r2SCAN + spin-orbit coupling run on titanium aluminium carbide 312 (Ti3AlC2) (P6_3/mmc, no. 194) (remark: not checked against measurements) finished: ρ₀λ product along a (constant mean free path approximation) = 15.0 ×10⁻¹⁶ Ω m², ρλ along the c axis at constant λ = 66.3 ×10⁻¹⁶ Ω m², (ρ₀λ)_avg, average over transport directions, constant mean free path = 20.2 ×10⁻¹⁶ Ω m²
HSE06 run on lutetium tritelluride (LuTe3) (Cmcm, no. 63), r2SCAN-relaxed structure, a < c < b (remark: without dispersion, so weakly bound layers or chains may lie too far apart) finished: ρ₀λ product along a (constant mean free path approximation) = 13.7 ×10⁻¹⁶ Ω m², ρ₀λ product along b (constant mean free path approximation) = 3570 ×10⁻¹⁶ Ω m², ρλ along the c axis at constant λ = 13.7 ×10⁻¹⁶ Ω m², ρλ (constant λ, from direction-averaged σ) = 20.5 ×10⁻¹⁶ Ω m²